Computed values

| crystal | space group | observed | method | remark | formation enthalpy [eV atom⁻¹] |
|---|---|---|---|---|---|
| HfInSe2 | R-3m, No. 166 | - | PET-OMat-S (machine-learned potential) | - | -1.0 |
| NiCu2 | P-3m1, No. 164 | - | mBEEF | - | 0.0 |
| Pd5Al3 | Cmmm, No. 65 | - | PBEsol | - | -0.9 |
| Nb2Ir2In | P4/mbm, No. 127 | - | LAK | doubtful: it includes the strain energy of another functional's geometry | -0.5 |
| Hf3S5Te | P3m1 | - | HSE06+D3(BJ) | doubtful: it includes the strain energy of another functional's geometry | -1.7 |
| LaAg2Pb2 | I4/mmm, No. 139 | - | LAK | doubtful: it includes the strain energy of another functional's geometry | -0.2 |
| PbSi3CGe3 | P3m1, No. 156 | - | PET-OMAD-S (machine-learned potential) | - | 0.3 |
| CrFeIr2 | Pmmm | - | AM05 | doubtful: it relaxed to a cell whose proportions differ from the given one's by over 8% | -0.1 |
| HgMg2S3 | P3m1, No. 156 | - | r²SCAN+rVV10 | - | -1.2 |
| K3Rb2AuO2Te | P-4m2, No. 115 | - | SevenNet-0 (machine-learned potential) | - | -1.1 |
| H4NI | P4/nmm, No. 129 | H4NI (cubic, Fm-3m): formation enthalpy = -202 kJ/mol (298 K) | SCAN+rVV10 | - | -0.6 |
| Sc2NiSi4 | Ibam, No. 72 | - | PBEsol | - | -0.5 |
| Sr2Ca2SiGe | Imma, No. 74 | - | MACE-MPA-0 (machine-learned potential) | - | -0.5 |
| YRu2GeSi | I4mm, No. 107 | - | RPA@r²SCAN | doubtful: it includes the strain energy of another functional's geometry | -0.8 |
| CS2 | P-3m1 | - | RPA@r²SCAN | - | 1.4 |
| CrPt6Al | P4/mmm, No. 123 | - | r2SCAN | - | -0.5 |